Calculations on an atomically thin sheet of Zr2TiSe6 [#162] (1 ML) with HSE06+D3 yield an electron affinity χ of 5.09 eV.

Calculations on the (100) face of ZnAlNO [#29] (5.5 Å thick film) with PBEsol yield an electron affinity χ of 3.43 eV.